First-principles data

Formula, Case, Method, Remark, "V_8 − V_7 (mean electrostatic potential at each layer's atoms, layers numbered from the bottom) [mV]"
van der Waals stack of 8 WS2 monolayers in AbA BcB CaC AbA BcB CaC AbA BcB registry, "stacking notation starts at the bottom, capitals mark anions", HSE06 on r2SCAN+rVV10 geometries, not checked against measurements, -54.3
van der Waals stack of 8 MoSe2 monolayers in AbA BcB CaC AbA BcB CaC AbA BcB registry, "stacking notation starts at the bottom, capitals mark anions", HSE06 on r2SCAN+rVV10 geometries, not checked against measurements, -54.1